MoRu (space group Pmma, #51) was studied in DFT-r2SCAN, where its net spin moment equals 0.00 Bohr magnetons per atom.
bismuth uranate (space group P-3m1, #164) was studied in DFT-r2SCAN, where its net spin moment equals 0.00 Bohr magnetons per atom.
Cu3Ge4As7 (space group R3, #146) was studied in DFT-r2SCAN, where its net spin moment equals 0.00 Bohr magnetons per atom.
Te3I2 (space group C2/m, #12) was studied in optB86b-vdW, where its net spin moment equals 0.00 Bohr magnetons per atom.
Within DFT-r2SCAN, dipotassium diselenide (space group P6_3/m, #176) is found to have a net spin moment of 0.00 Bohr magnetons per atom.
α-MoB2 (space group P6/mmm) was studied in DFT-r2SCAN, where its net spin moment equals 0.00 Bohr magnetons per atom.
Al3BC3 (space group P6_3/mmc, #194) was studied in DFT-r2SCAN, where its net spin moment equals 0.00 Bohr magnetons per atom.
indium selenide bromide (space group Pmn2_1, #31) was studied in r2SCAN+rVV10, where its net spin moment equals 0.00 Bohr magnetons per atom.
Within r2SCAN+rVV10, Y2RuI2 (space group P-3m1) is found to have a net spin moment of 0.01 Bohr magnetons per atom.
hexagonal MnNiGa (space group P6_3/mmc, #194) was studied in DFT-r2SCAN, where its net spin moment equals 1.33 Bohr magnetons per atom.
La3ZnCl3 (space group Pm-3m, #221) was studied in r2SCAN+rVV10, where its net spin moment equals 0.00 Bohr magnetons per atom.
Na2SrPb2Te4 (space group R-3m) was studied in DFT-r2SCAN, where its net spin moment equals 0.00 Bohr magnetons per atom.